Simulation summary

We ran optB88-vdW on rev-vdW-DF2 geometries on an ordered monolayer of the phosphonic acid C6H7O3P (R-PO(OH)2 → RPO3* + H2, R = phenyl) on (111) face of bare iridium (5.24 molecules per square nanometre, with 2 in the computational cell) (remark: not checked against measurements; noisy by about 0.05 eV) and found that its φ (uncoated substrate) is 5.77 eV.

We ran optB88-vdW on rev-vdW-DF2 geometries on an ordered monolayer of the alcohol C12H26O (R-OH → RO* + ½ H2, R = dodecyl) on (111) face of bare aluminum (3.63 molecules per square nanometre, with 1 in the computational cell) (remark: not checked against measurements; noisy by about 0.05 eV) and found that its φ (uncoated substrate) is 4.23 eV.